Computed values

SrPbBr<sub>2</sub>Cl<sub>2</sub> (P-4m2, no. 115) by HSE06 (remark: doubtful: it includes the strain energy of another functional's geometry) → energy of mixing from SrPbCl4 and SrPbBr4 in the P4/mmm structure 8.948 meV/atom
SrPbBrCl<sub>3</sub> (Pmm2, no. 25) by HSE06 (remark: doubtful: it includes the strain energy of another functional's geometry) → energy of mixing from SrPbCl4 and SrPbBr4 in the P4/mmm structure 8.771 meV/atom